As substituting for Sn in SnC2O4 (C2/c) (1 in 6) was studied in DSH, where its calculated largest spacing between adjacent energy levels near the Fermi level equals 2.607 eV, its calculated energy separation between the highest filled and lowest empty states equals 1.144 eV, its net spin magnetization integrated over the cell equals 1 μB and its largest atomic spin magnetic moment equals 0.065 μB. The (001) surface of Rh2B (Pnnm) (7.9 Å film) was studied in HISS+SOC, where its calculated energy gap equals 0.00 eV.